{"formula": "V₄Fe₂NiPtSn₄", "sg": "I4̄", "xc": "DFT-PBEsol", "elastic constant C13 [GPa]": 115.2, "elastic constant C33 [GPa]": 258.1, "elastic constant C44 [GPa]": 43.68, "Poisson's ratio (Hill average)": 0.363, "longitudinal speed of sound in a polycrystal [km/s]": 5.107, "transverse speed of sound in a polycrystal [km/s]": 2.367}
{"formula": "K5AgO2Po", "sg": "P4/mmm", "xc": "WC", "elastic constant C13 [GPa]": 16.72, "elastic constant C33 [GPa]": 52.68, "elastic constant C44 [GPa]": 8.08, "Poisson's ratio (Hill average)": 0.304, "longitudinal speed of sound in a polycrystal [km/s]": 3.481, "transverse speed of sound in a polycrystal [km/s]": 1.849}
{"formula": "Y3CoAg2", "sg": "P4/mmm", "xc": "DFT-PBEsol", "elastic constant C13 [GPa]": 64.86, "elastic constant C33 [GPa]": 115.9, "elastic constant C44 [GPa]": 34.85, "largest spin moment on one atom [μB]": 0.865, "Poisson's ratio (Hill average)": 0.323, "longitudinal speed of sound in a polycrystal [km/s]": 4.164}
{"formula": "NbOF2", "sg": "P4/mmm", "xc": "DFT-r2SCAN", "elastic constant C13 [GPa]": 29.62, "elastic constant C33 [GPa]": 552.5, "elastic constant C44 [GPa]": 28.41, "Poisson's ratio (Hill average)": 0.329, "longitudinal speed of sound in a polycrystal [km/s]": 7.562, "transverse speed of sound in a polycrystal [km/s]": 3.816}
{"formula": "RbMg₄PAs₂", "sg": "P4/mmm", "xc": "AM05", "elastic constant C13 [GPa]": 5.92, "elastic constant C33 [GPa]": 38.98, "elastic constant C44 [GPa]": 5.09, "Poisson's ratio (Hill average)": 0.260, "longitudinal speed of sound in a polycrystal [km/s]": 3.970, "transverse speed of sound in a polycrystal [km/s]": 2.263}
{"formula": "VIr₃", "sg": "I4/mmm", "xc": "DFT-r2SCAN", "elastic constant C13 [GPa]": 226.6, "elastic constant C33 [GPa]": 580.0, "elastic constant C44 [GPa]": 256.1, "Poisson's ratio (Hill average)": 0.248, "longitudinal speed of sound in a polycrystal [km/s]": 5.743, "transverse speed of sound in a polycrystal [km/s]": 3.323}
{"formula": "TaNb₂TiCo₈", "sg": "P3m1", "xc": "DFT-r2SCAN", "remark": "doubtful", "elastic constant C13 [GPa]": 140.5, "elastic constant C33 [GPa]": 320.9, "elastic constant C44 [GPa]": 52.03, "largest spin moment on one atom [μB]": 1.747, "Poisson's ratio (Hill average)": 0.354, "longitudinal speed of sound in a polycrystal [km/s]": 5.424}
{"formula": "EuLi₄P₃", "sg": "P4/mmm", "xc": "DFT-r2SCAN", "elastic constant C13 [GPa]": 20.66, "elastic constant C33 [GPa]": 75.52, "elastic constant C44 [GPa]": 43.87, "largest spin moment on one atom [μB]": 6.726, "Poisson's ratio (Hill average)": 0.171, "longitudinal speed of sound in a polycrystal [km/s]": 5.435}
{"formula": "La2ScTe", "sg": "R-3m", "xc": "DFT-r2SCAN", "elastic constant C13 [GPa]": 28.00, "elastic constant C33 [GPa]": 65.95, "elastic constant C44 [GPa]": 29.74, "Poisson's ratio (Hill average)": 0.280, "longitudinal speed of sound in a polycrystal [km/s]": 3.461, "transverse speed of sound in a polycrystal [km/s]": 1.912}
{"formula": "LiZnBN₂", "sg": "I4̄m2", "xc": "AM05+U", "elastic constant C13 [GPa]": 77.97, "elastic constant C33 [GPa]": 234.7, "elastic constant C44 [GPa]": 13.03, "Poisson's ratio (Hill average)": 0.361, "longitudinal speed of sound in a polycrystal [km/s]": 6.541, "transverse speed of sound in a polycrystal [km/s]": 3.054}
{"formula": "ScMnPd₆", "sg": "P4/mmm", "xc": "DFT (LDA)", "elastic constant C13 [GPa]": 163.9, "elastic constant C33 [GPa]": 254.6, "elastic constant C44 [GPa]": 105.8, "largest spin moment on one atom [μB]": 3.705, "magnetocrystalline anisotropy (positive for an easy axis) [meV/atom]": -0.007, "magnetocrystalline anisotropy per volume (positive for an easy axis) [MJ/m³]": -0.081}
{"formula": "RbMgAs", "sg": "P4/nmm", "xc": "DFT-PBEsol", "elastic constant C13 [GPa]": 14.48, "elastic constant C33 [GPa]": 33.77, "elastic constant C44 [GPa]": 12.29, "Poisson's ratio (Hill average)": 0.222, "longitudinal speed of sound in a polycrystal [km/s]": 3.673, "transverse speed of sound in a polycrystal [km/s]": 2.195}